{"formula": "As2BeRb4", "sg": "R-3m", "xc": "r²SCAN+rVV10", "electron effective mass [m_e]": 0.30}
{"formula": "BaGd2O7Sc2", "sg": "P4_2/mnm", "xc": "r²SCAN", "electron effective mass [m_e]": 1.10}
{"formula": "AgCsF6Ti", "sg": "P312", "xc": "r²SCAN", "electron effective mass [m_e]": 27.00}
{"formula": "C26H24CoN2O12", "sg": "P-1", "xc": "r²SCAN+rVV10", "electron effective mass [m_e]": 7.90}
{"formula": "CsDyS2", "sg": "P6_3/mmc", "xc": "r²SCAN+rVV10", "electron effective mass [m_e]": 0.49}
{"formula": "Ga2NiS4", "sg": "P-3m1", "xc": "r²SCAN+rVV10", "electron effective mass [m_e]": 1.80}
{"formula": "Co(NH3)6(SeCN)Cl2", "sg": "C2/m", "xc": "r²SCAN+rVV10", "electron effective mass [m_e]": 13.00}
{"formula": "Fe2O7P2", "sg": "P2_1/c", "xc": "r²SCAN+U", "electron effective mass [m_e]": 20.00}
{"formula": "C16H16Cl2GaNO3", "sg": "P-1", "xc": "r²SCAN+rVV10", "electron effective mass [m_e]": 11.00}
{"formula": "Ag2Mn3O14P4", "sg": "P-1", "xc": "r²SCAN+U", "electron effective mass [m_e]": 0.87}
{"formula": "B6F2Li2O9", "sg": "Cc", "xc": "r²SCAN", "electron effective mass [m_e]": 0.66}
{"formula": "Na2BaPuCl8", "sg": "P2/m", "xc": "r²SCAN+rVV10", "electron effective mass [m_e]": 9.40}
{"formula": "Br6LiU", "sg": "C2", "xc": "r²SCAN+rVV10", "electron effective mass [m_e]": 31.00}
{"formula": "AgPaS4Tl2", "sg": "P2/m", "xc": "r²SCAN+rVV10", "electron effective mass [m_e]": 2.00}
{"formula": "MnRb2S3", "sg": "Cmce", "xc": "r²SCAN+rVV10", "electron effective mass [m_e]": 0.77}
{"formula": "C15H9BrCrO3", "sg": "P-1", "xc": "r²SCAN+rVV10", "electron effective mass [m_e]": 4.30}